DFT results

| crystal | theory | remark | result |
|---|---|---|---|
| loss of H from the side group of cyclo[C(C(CH₃)₂)CHCHC(CH₃)CHCH]* to the surface, giving cyclo[C(C(CH₂)(CH₃))CHCHC(CH₃)CHCH]* + H*, on Ru(10-11) | harmonic transition-state theory on optB88-vdW//rev-vdW-DF2 | the same calculation in rev-vdW-DF2 missed its lab check on barriers | 200 °C forward rate constant, log10(k/s⁻¹) 10.2; 300 °C forward rate constant, log10(k/s⁻¹) 10.6; 400 °C forward rate constant, log10(k/s⁻¹) 11.0; lg(k_rev/s⁻¹) at 300 °C, site-normalised, unit coverages 5.4 |
| CH₃OH + O → CH₃O + OH reaction with all species adsorbed on Mo(321) | harmonic transition-state theory on r2SCAN+rVV10//rev-vdW-DF2 | the same calculation in rev-vdW-DF2 missed its lab check on barriers; a lower minimum lies just before the saddle; no saddle was found on the path | log10(kf/s⁻¹) at 200 °C, per site at unit coverages 13.0; log10(kf/s⁻¹) at 300 °C, per site at unit coverages 13.1; log10(kf/s⁻¹) at 400 °C, per site at unit coverages 13.1 |